DFT results

With LDA, we obtain for Ca6PdBi2 in P-62m a computed band gap of 0.00 eV.